Within r2SCAN+rVV10, initially bare β-Si3N4(10-10), after adsorbing 2.3 HBr per nm² (1.32 nm² cell) (remark: a rebuilt layer, which a real surface needn't reach; from a provisional projection) is found to have a H-N ICOHP (avg.), added H attached to 1 N of -8.60 eV and a mean hydrogen–nitrogen bond order (ICOBI) for added hydrogen bound to 1 N of 0.82.

Within r2SCAN+rVV10, AlN(0001) with every outermost Al singly capped (OH:H2O = 3:1), after adsorptive uptake of 6.0 HCl nm⁻² (surface unit cell of 1.00 nm²) (remark: a rebuilt layer, which a real surface needn't reach; from a provisional projection; the polar slab has an unscreened field; the starting surface has a lower form) is found to have a H-N ICOHP (avg.), added H attached to 1 N of -9.24 eV and a mean hydrogen–nitrogen bond order (ICOBI) for added hydrogen bound to 1 N of 0.84.